## intermetallic Cr2MoRh6Pt3 (No. 12)
r²SCAN results
mean interatomic distance between chromium and its 12 nearest neighbouring atoms: 2.715 Å
mean interatomic distance between molybdenum and its 12 nearest neighbouring atoms: 2.709 Å

## intermetallic CrFePd8Au2 (No. 69)
r²SCAN results
remark: not the ground state
mean interatomic distance between chromium and its 12 nearest neighbouring atoms: 2.741 Å